First-principles data

Compound & Space group & Case & Method & Result \\
\hline
RhPdO2 delafossite(10-10) surface & - & 5.2 Å thin film & PET-OMat-S (machine-learned potential) & γ_surf 1.45 J m⁻² \\
Fe6AlIn3Si6 & #1 & - & SevenNet-0 (machine-learned potential) & bulk modulus K 151 GPa \\